Calculated properties

PBE0-D3(BJ)//ωB97X-D3(BJ) gives the gas-phase dissociation Sb(tBu)Cl2 → SbCl2 + tBu (remark: not checked against measurements) a bond dissociation energy (BDE) at 0 K of 2.13 eV.
ωB97M-V//ωB97X-D3(BJ) predicts that the gas-phase dissociation Hf(NiPr2)(OMe)3 → Hf(OMe)3 + NiPr2 (remark: not checked against measurements) has a bond dissociation energy (BDE) at 0 K of 4.03 eV.
CCSD(T)//ωB97X-D3(BJ) gives the gas-phase dissociation Te(tBu)Cl → Te(tBu) + Cl (remark: not checked against measurements) a bond dissociation energy (BDE) at 0 K of 2.70 eV.
r2SCAN-D4//ωB97X-D3(BJ) gives the gas-phase dissociation Ti(GeH3)(NMe2)3 → Ti(GeH3)(NMe2)2 + NMe2 (remark: not checked against measurements) a bond dissociation energy (BDE) at 0 K of 3.56 eV.